Calculations on the neutral Co vacancy (VCo) (site 1 of 2) in orthorhombic Co$_3$NiSi$_8$ (Pmmm, orthorhombic) (24-atom cell, from the pure elements) with PET-OMat-S (machine-learned potential) yield a defect formation enthalpy ΔH$_f$ of 2.43 eV.
With DFT (PBE), we obtain for the rhombohedral ordered AlP$_{0.5}$Sb$_{0.5}$(11$\bar{2}$0) surface (R3m, rhombohedral) (16.6 Å film) a surface energy γ of 0.50 J m⁻².